Computed values

trigonal MoGaSi [P3_212] was studied in PET-OMAD-S (machine-learned potential), where its min. optical phonon freq. at Γ (imag. as negative) equals 112.7 cm-1.
Within PBE+D3(BJ), a 2D slab of rhombohedral diantimony tritelluride [R-3m] (1 ML) is found to have a reciprocal of the direction-averaged inverse hole effective mass of 0.215 m0.